Computed values

DD-r²SCAN predicts that a missing In atom adjacent to a Li dopant on a Zn site in monoclinic InGaZnO4 [#10] (cation-ordered structure, In site coordinated by 6 O, average distance 2.19 Å, total magnetic moment 2 μB for q = -2 and 1 μB for q = -3) (remark: one charge is never the lowest (negative U); the pair isn't bound at some charges; such values missed their lab check) has a PL FWHM (0 K, electron capture, initial charge -2) of 0.52 eV and a PL FWHM (0 K, hole capture, initial charge -3) of 0.48 eV.
r²SCAN+rVV10 gives the etch step (*NH)2(*O)SiF + HF(g) + H2O(g) → (*NH)(*O)SiF2···*NH2 + H2O(g) (HF adding across the Si-N back bond, with H2O as the proton's relay; NH in place of two of the site's O neighbours) on SiO2(101) (α-cristobalite) with a surface hydroxyl density of 4.9 nm⁻² in the form of single silanols (1.63 nm² surface cell) a length of the newly formed Si-F bond in the product of 1.67 Å and a length of the newly formed N-H bond in the product of 1.02 Å.
r²SCAN molecular dynamics gives one impact of a neutral 35 eV Ar atom on clean (-111) surface of monoclinic HfO2 (incident along the normal, aimed at a point 0.1 Å from the highest Hf atom, on a line that passes 1.69 Å from O at the top and 0.10 Å from Hf 0.9 Å below the top, slab at 0 K, depths below the host's highest atom, negative above it) (remark: one trajectory, not a mean) a change in potential energy ΔU at t = 1 fs of -0.02 eV, a change in potential energy ΔU at t = 6 fs of -0.03 eV, a change in potential energy ΔU at t = 11 fs of 0.06 eV, a change in potential energy ΔU at t = 16 fs of 0.97 eV, a change in potential energy ΔU at t = 21.2 fs of 8.32 eV and a change in potential energy ΔU at t = 26.2 fs of 28.75 eV.
rev-vdW-DF2 predicts that the reaction of adsorbed Zn(C2H5) with adsorbed RuOF4 to form adsorbed Zn(C2H5)F and RuOF3 on Ru(0001) (remark: this method puts whole depositions too far uphill) has a Δ_rE for separately adsorbed species of -0.35 eV.